First-principles data

At the r2SCAN+rVV10 level, K3 Rh2 Te6 Y1 (space group C2/m) shows a net magnetic moment of 0.00 μB per atom.
According to r²SCAN, Cu3 Li1 (space group P6_3/mmc) has a density of 7.10 g/cm³, an energy above competing phases of 29 meV/atom, a cohesive energy of 3.32 eV/atom and a states at Fermi level of 0.23 per eV per atom.
According to GGA-PBEsol, Hf4 N5 Rb1 (space group R-3m) has a volume of 13.0 Å³ per atom.
At the BEEF-vdW level, Fe3 Pt1 (space group Pm-3n) shows a density of 11.17 g/cm³, an energy above competing phases of 22 meV/atom and a states at Fermi level of 0.90 per eV per atom.
At the r²SCAN level, Al31 N32 Sc1 (space group P-43m) shows a formation energy of -1.60 eV per atom.
According to r2SCAN+rVV10, Sr4As2O (space group I4/mmm) has a formation energy of -1.88 eV per atom.
At the DD-r2SCANH level, aluminum nitride (AlN) shows an excess of the least direct gap over the band gap by DD-r2SCANH of 0.00 eV.
At the HSE level, Ga1 Ge2 Li1 N4 (space group I-4) shows a formation energy of -0.41 eV per atom.
At the r²SCAN level, the (112) surface of Pd6GaSb (space group P4/mmm) shows a work function of 4.74 eV.
According to r2SCAN+rVV10, C1 Hg1 Ta2 (space group P6_3/mmc) has a density of 15.65 g/cm³, an energy above competing phases of 108 meV/atom, a cohesive energy of 6.71 eV/atom and a states at Fermi level of 0.30 per eV per atom.
According to GGA-PBEsol, Ga1 K3 N4 W1 (space group Pnna) has a shear modulus of 20 GPa and a Young's modulus of 51 GPa.
According to HSE, As1 La1 Na1 O12 Re1 Sr1 W1 (space group I-4) has a net magnetic moment of 0.00 μB per atom.